First-principles data

[transition-state theory on optB88-vdW//r²SCAN+rVV10] a-SiO2 with an OH site density of 4.1 sites/nm², reaction O-H* + SiH(NMe2)3 → O-Si(NMe2)3* + H2 (SiH(NMe2)3 = tris(dimethylamino)silane), supercell area 1.45 nm², p_gas = 10 Pa (remark: r2SCAN+rVV10 missed its lab check on sticking probabilities; one patch of a glass that a learned potential made; the slab has a lower form; with estimated vibrations): log10 of the rate constant of the reaction from the adsorbed state in s⁻¹ (250 °C) = -1.5
[transition-state theory on RPBE//r²SCAN+rVV10] mono-H-terminated Si(100)-(2×1) (one H bonded to each dimer atom), etch step (*Si)SiH3 + *Si-H → *Si-*Si + SiH4(g), where the two that stay were already bonded before the step (SiH4 leaving, with a neighbour's H; once the site has reacted with 2 H2), simulation cell with a 1.18 nm² cross-section parallel to the surface (remark: r2SCAN+rVV10 missed its lab check on barriers; a lower path may exist): log10 of the rate constant of crossing the barrier in s⁻¹ (25 °C) = -15.3, log10 of the rate constant of crossing the barrier in s⁻¹ (250 °C) = -3.0, log10 of the rate constant of crossing the barrier in s⁻¹ (600 °C) = 3.6
[DFT-r2SCAN] threefold-coordinated N with a dangling bond (bonded to three Ga) near Si3N4/GaN interfaces on polar GaN faces, 1.0 Å into the GaN from interface 2, the N face, (000-1), of GaN against Si3N4, total charge +1, reaction: N-H + H on an anion → bare N + H2 (remark: one path at one site in one model; the bonds that change differ from those named; the end was held apart, and is no minimum; a doubtful saddle; no saddle lies above both ends; more than one step, with one saddle converged; the path dips below its start; a lower spin state wasn't relaxed; only H's modes are counted; not checked against measurements): zero-point correction to the forward barrier (with hydrogen) = -0.235 eV, zero-point correction to the forward barrier (with deuterium) = -0.166 eV, zero-point correction to the reverse barrier (with hydrogen) = 0.000 eV, zero-point correction to the reverse barrier (with deuterium) = 0.000 eV, zero-point correction to the reaction energy (with hydrogen) = -0.235 eV, zero-point correction to the reaction energy (with deuterium) = -0.166 eV
[r²SCAN + Landauer transport] Mn on the Al site at the Σ3 (112)[1-10] symmetric tilt grain boundary of CsCl-type NiAl, solute coverage of 4.98 nm⁻² (remark: this method missed its lab check on pure metals' clean boundaries; what a magnetic solute adds depends strongly on the functional; may not be converged): specific resistance added to the clean boundary's = 0.155 fΩ m², specific resistance = 0.445 fΩ m², mean electron reflection probability = 31.8 %, Landauer conductance per area = 0.7138 ×10¹⁵ S/m²
[HSE06 on r²SCAN geometries] In-Ga-Zn oxide (amorphous, 5:1:3 metal atomic ratio), metal atom (of those within 4 Å) whose 1s level changes most at interstitial H (charge +1) (remark: such values missed their lab check, which had only other elements; a learned potential made the glass; some sites include a lasting rearrangement of the glass): size of the quadrupole coupling C_Q of ¹¹⁵In (mean over 8 sites where that is In) = 229 MHz, size of the quadrupole coupling C_Q of ¹¹⁵In (lowest of 8 sites where that is In) = 81 MHz, size of the quadrupole coupling C_Q of ¹¹⁵In (highest of 8 sites where that is In) = 379 MHz, scatter (1σ) of the size of the quadrupole coupling C_Q of ¹¹⁵In (over 8 sites where that is In) = 107 MHz, size of the quadrupole coupling C_Q of ¹¹⁵In (mean over the 5 sites where it's bonded to 5 O) = 295 MHz, size of the quadrupole coupling C_Q of ¹¹⁵In (mean over the 3 sites where it's bonded to 6 O) = 119 MHz
[DFT-r2SCAN] bcc-W(110)/C49-ZrSi2(001) heterointerface, from bottom to top, interface supercell of 12:3 surface cells, strain no more than 2.2%, close-packed rows 17° off those of the crystal before (remark: an idealized interface): interlayer spacing (between the lower W and the upper ZrSi2) = 2.19 Å, shortest W-Si distance (between the lower W and the upper ZrSi2) = 2.47 Å, shortest W-Zr distance (between the lower W and the upper ZrSi2) = 2.79 Å
[ωB97M-V//ωB97X-D3(BJ)] gas-phase conversion of the N,N'-dimethylacetamidinate complex Rh(Me-amd)(CO)2 to RhH(Me-amd)(NH2)(CO)2 by oxidative addition of NH3, Me-amd: N,N'-dimethylacetamidinate: Eckart tunneling factor at the highest transition state (100 °C) = 2.9, Eckart tunneling factor at the highest transition state (200 °C) = 1.9, Eckart tunneling factor at the highest transition state (300 °C) = 1.5, Eckart tunneling factor at the highest transition state (400 °C) = 1.3
[scalar-relativistic Hartree-Fock] an isolated pair of neutral Rb and Sn atoms, lowest electronic state found, head-on collision, by centre-of-mass energy (remark: not checked against measurements): distance of closest approach (at 1 eV) = 2.560 Å, distance of closest approach (at 3 eV) = 2.325 Å, distance of closest approach (at 10 eV) = 1.921 Å, distance of closest approach (at 30 eV) = 1.570 Å, distance of closest approach (at 100 eV) = 1.218 Å, distance of closest approach (at 300 eV) = 0.939 Å
[transition-state theory on PBEsol with r²SCAN+rVV10's prefactor] a single Ir adatom at an A step (with a square microfacet), with Ag in every second site of its edge, of Ir(111) (remark: the same calculation in r2SCAN+rVV10 missed its lab check on barriers; the adatom is metastable, as it's lower once it enters or rearranges the surface; the added element's arrangement is assumed): rate per path of hopping on the terrace (25 °C) = 63 s⁻¹, rate per path of hopping on the terrace (100 °C) = 8900 s⁻¹, rate per path of hopping on the terrace (250 °C) = 2.5e+06 s⁻¹, rate per path of hopping on the terrace (400 °C) = 5.8e+07 s⁻¹
[rev-vdW-DF2] BO adsorbed on Al-terminated Al3Ta(110): net Bader charge on the adsorbate = -1.40 e, work function change on adsorption (one adsorbate per 1.4 nm²) = 0.17 eV, highest harmonic wavenumber of the adsorbate = 1374 cm-1
[PBE0-D3(BJ)//ωB97X-D3(BJ)] gaseous GaMe3(OH2), name: aquatrimethylgallium (remark: not checked against measurements; the ion is at best metastable; a dipole-bound anion wouldn't show in this basis): adiabatic electron affinity (the anion is in loosely held pieces) = -0.07 eV
[rev-vdW-DF2] Al(CH3CH(CH2)CH3)3Cl/CoAl(110) (Al/Co termination): net Bader charge on the adsorbate = -0.64 e, work function change on adsorption (one adsorbate per 1.6 nm²) = -0.16 eV, highest harmonic wavenumber of the adsorbate = 3004 cm-1
[r²SCAN+rVV10 on rescaled rev-vdW-DF2 geometries] single In-for-W substitution 5.1 Å under the terminating Si plane of tetragonal WSi2(112) (remark: the same calculation in rev-vdW-DF2 missed its lab check on pure metals): substitution energy (In taken from gaseous InH3 minus 3/2 H2, W returned to solid W) = 2.34 eV
[DD-RSH-CAM] cubic gallium arsenide, Cl_As (remark: spin-orbit coupling matters here, and is left out): transition level above valence band (+2/0) = 1.10 eV, transition level below conduction band (+2/0) = 0.47 eV
[DFT-r2SCAN] ordered Hf0.5Zr0.5O2 (Pc), Au_Hf, chemically ordered alloy, most stable configuration at every charge state (remark: not checked against measurements): relaxation volume (charge -1, Fermi level at the valence band top) = 1.1 Å³, relaxation volume (charge -1, Fermi level at the conduction band bottom) = -1.0 Å³, slope of the formation energy with tensile biaxial strain in the (001) plane (charge -1, Fermi level at the valence band top) = 58 meV/%, slope of the formation energy with tensile strain under uniaxial stress along [100] (charge -1, Fermi level at the valence band top) = 0 meV/%
[rev-vdW-DF2] BC* dissociation into B* and C* on the Si-terminated CoSi2(111) surface: B-C distance in the transition state (breaking bond) = 2.47 Å, magnitude of the transition state's imaginary frequency (rigid slab) = 54 cm-1, net Bader charge on the adsorbate in the transition state = -2.58 e, zero-point correction to the forward barrier = -0.05 eV